Computed values

rev-vdW-DF2 gives the reaction Ir(acac)(CO)2* → Ir(CO)2* + acac* on Ir(211) precovered with 6.6 CH3 per nm² (1.82 nm² cell, acac: acetylacetonate) (remark: this method missed its lab check on clean surfaces' barriers) an activation barrier relative to the adsorbed reactant of 0.22 eV, an E_a,app (from the gas-phase reactant) of -1.26 eV and a coverage-induced shift of the transition-state energy from its clean-surface value, both relative to the gas phase of 3.04 eV.
rev-vdW-DF2 predicts that the reaction CHOH* → COH* + H* on Rh(100) (remark: this method missed its lab check) has an activation barrier relative to the adsorbed reactant of 0.23 eV.